With r2SCAN+rVV10, we obtain for the reaction MoO2(acac)2 → C10H13MoO6* + H* (by C-H scission; MoO2(acac)2 = bis(acetylacetonato)dioxomolybdenum) at a full inhibitor layer of acetylacetone (enol) (bound by Hacac → C5H7O2* + ½ H2; 3.3 per nm²) on clean (110) facet of Mo (1.54 nm² cell) (remark: not checked against measurements; a product has no bond to the surface, and might desorb) a reaction energy to the adsorbed products, relative to the separated reactants of -0.43 eV.

With RPBE//rev-vdW-DF2, we obtain for Ru(C2H5)* + H* → Ru* + C2H6* on Ru(0001) (remark: this method puts whole depositions too far uphill) a reaction energy E_rxn, non-interacting separate adsorbates of 0.33 eV.

Calculations on SiCl2OCH(CH3)2* → CH3CH(CH3)O* + SiCl2* on the Si-terminated C49-TiSi2(021) surface (a < c < b) with RPBE//rev-vdW-DF2 (remark: not checked against measurements) yield a reaction energy E_rxn, non-interacting separate adsorbates of -0.37 eV.

Calculations on the elementary step SiH3OCH(CH2N(CH3)2)(CH3)* → SiH2OCH(CH2N(CH3)2)(CH3)* + H* on the (111) surface of copper with rev-vdW-DF2 (remark: not checked against measurements) yield a reaction energy E_rxn, non-interacting separate adsorbates of -0.71 eV.

Calculations on the reaction CH3SO3* → CH3* + SO2* + O* at a full inhibitor layer of methanesulfonic acid (bound by MeSO3H → CH3SO3* + ½ H2; 6.1 per nm²) on clean (110) facet of W (1.48 nm² cell) with rev-vdW-DF2//r2SCAN+rVV10 (remark: r2SCAN+rVV10 missed its lab check on layers' densities and losses; other bonds change too; the products may lie far above their lowest places) yield a reaction energy before product desorption of 0.90 eV.

Calculations on adsorbed MoO2Br2 + adsorbed Si → adsorbed MoO2Br + adsorbed SiBr on Si-terminated tetragonal MoSi2(112) with optB88-vdW//rev-vdW-DF2 (remark: this method puts whole depositions too far uphill; the surface itself rearranges) yield a reaction energy E_rxn, non-interacting separate adsorbates of -0.41 eV.

With rev-vdW-DF2, we obtain for the reaction Rh(acac)3* → Rh(CH3C(O)CHC(CH2)O)(acac)2* + H* on Rh(111) precovered with 23.5 B per nm² (1.57 nm² cell, acac: acetylacetonate) (remark: this method puts whole depositions too far uphill; the surface itself rearranges; the layer rearranges into a higher form than its reference, and a lower one may exist; the layer has a lower arrangement that the search missed; the search may have missed a lower arrangement of the layer) a reaction energy E_rxn, non-interacting separate adsorbates of -3.03 eV.

With optB88-vdW//rev-vdW-DF2, we obtain for the dissociation of adsorbed cyclo[C(CH2CH3)(SiCl)CHCHCHCH] into adsorbed EtCp and SiCl on the Ni-terminated δ-Ni2Si(100) surface (lattice parameters b < a < c) (remark: not checked against measurements) a reaction energy E_rxn, non-interacting separate adsorbates of -0.25 eV.

With optB88-vdW//rev-vdW-DF2, we obtain for the reaction H2* + Cl* → HCl* + H* on Al-terminated θ-CuAl2(001) precovered with 9.6 Cl per nm² (1.46 nm² cell) (remark: not checked against measurements; the surface itself rearranges; an adsorbed state may be short-lived; the layer has a lower arrangement that the search missed; may include a further rebuilding of the surface) a reaction energy E_rxn, non-interacting separate adsorbates of 0.73 eV.

Calculations on C2H2* → CHC* + H* on the Mo/N-terminated β-Mo2N(001) surface with rev-vdW-DF2 (remark: not checked against measurements) yield a reaction energy E_rxn, non-interacting separate adsorbates of -0.16 eV.

Calculations on the etch step (*Si)2(*SiF)Si• + FNO(g) → (*Si)2(*SiF)SiF + NO(g) (the dangling bond taking F from FNO) on (2×1)-reconstructed Si(100) surface with each dimer atom capped by a single F (1.18 nm² cell) with rev-vdW-DF2//r2SCAN+rVV10 (remark: not checked against measurements; other bonds change too) yield an overall reaction energy (isolated reactants to isolated products) of -2.49 eV, a reaction energy from separated reactants to adsorbed products of -3.55 eV and a desorption energy of the gas-phase product of 1.07 eV.

Calculations on scission of surface-bound CH3CCH into surface-bound CH3C and CH on the Al/Rh termination of RhAl(110) with optB88-vdW//rev-vdW-DF2 (remark: not checked against measurements) yield a reaction energy E_rxn, non-interacting separate adsorbates of 1.41 eV.

With ωB97M-V//r2SCAN+rVV10, we obtain for the reaction O-H* + MoO2Cl2 → O-MoO2Cl* + HCl at a full inhibitor layer of butyltrihydroxysilane (bound by Si(nBu)(OH)3 + OH* → SiC4H11O3* + H2O; 3.6 per nm²), less one molecule per cell, on amorphous Al2O3 with 7.2 OH per 100 Å² of surface (1.11 nm² cell) (remark: not checked against measurements; one patch of a glass that a learned potential made; the slab has a lower form) a reaction energy to the adsorbed products, relative to the separated reactants of -1.00 eV.

With rev-vdW-DF2, we obtain for *CH2CHC + *O → *CHCHC + *OH on Ir(111) (remark: not checked against measurements) a reaction energy E_rxn, non-interacting separate adsorbates of 0.37 eV.

With RPBE//rev-vdW-DF2, we obtain for PF* → F* + P* dissociation on Si-terminated RhSi(011) (MnP type, axes b < a < c) (remark: not checked against measurements) a reaction energy E_rxn, non-interacting separate adsorbates of -1.23 eV.

With r2SCAN+rVV10, we obtain for the reaction Mo(NMe2)4 → MoC8H24N4* (in which the surface's N-Si bond parts; Mo(NMe2)4 = tetrakis(dimethylamido)molybdenum) on amorphous Si3N4 with 4.3 NH2 and 4.3 NH per nm² (1.16 nm² cell) (remark: not checked against measurements; a structure isn't fully relaxed; its edge-sharing tetrahedra may be unusually reactive; one patch of a glass that a learned potential made; other bonds change too; the slab has a lower form) a reaction energy to the adsorbed products, relative to the separated reactants of -1.34 eV.